Simulation summary

1. K3TiOF5 [Cm]: r²SCAN shifted to the HSE06 gap refractive index at long wavelengths 1.50, electronic permittivity 2.26, refractive index at 589 nm 1.52, birefringence at long wavelengths 0.122, birefringence at 589 nm 0.132, Abbe number 56